Simulation summary

## hexagonal Nb2IrAl3 (P63/mmc), (10-10) face, slab thickness = 4.5 Å
CHGNet 0.3.0 (machine-learned potential) results
surface energy: 1.1 J/m2

## tetragonal AgBGeO4 (I-4)
OFR2 results
electron effective mass: 0.38 m_e